DFT results

When the reaction O-H* + HfCp(NMe2)3 → O-Hf(C5H5)(NMe2)2* + HNMe2 (HfCp(NMe2)3 = (cyclopentadienyl)tris(dimethylamido)hafnium) at a full inhibitor layer of 3-hexyne (bound by hexyne + H* → C6H11*; 2.5 per nm²), less one molecule per cell, on amorphous HfO2 with 6.7 OH per nm² (1.19 nm² cell, gas at 10 Pa) is calculated with transition-state theory on rev-vdW-DF2//r2SCAN+rVV10 (remark: not checked against measurements; one patch of a glass that a learned potential made; with estimated vibrations), the Arrhenius activation energy of the reaction from the adsorbed state (250 °C) is 0.74 eV, the log10 of the rate constant of the reaction from the adsorbed state in s⁻¹ (250 °C) is 4.3 and the log10 of the reaction probability per collision (250 °C) is -7.1.
We ran transition-state theory on r2SCAN+rVV10 on the reaction Ru(EtCp)2 → C14H17Ru* + H* (by C-H scission; Ru(EtCp)2 = bis(ethylcyclopentadienyl)ruthenium) at a full inhibitor layer of acetic acid (bound by AcOH → C2H3O2* + ½ H2; 7.4 per nm²) on bare (110) face of tungsten (1.48 nm² supercell, gas pressure 10 Pa) (remark: not checked against measurements; from a constrained structure, not a true saddle; the inhibitors move aside, over an unknown barrier; with estimated vibrations) and found that its Arrhenius activation energy of the reaction from the adsorbed state (250 °C) is 3.37 eV, its log10 of the prefactor of the reaction from the adsorbed state in s⁻¹ (250 °C) is 12.6, its log10 of the rate constant of the reaction from the adsorbed state in s⁻¹ (250 °C) is -19.8 and its log10 of the reaction probability per collision (250 °C) is -33.3.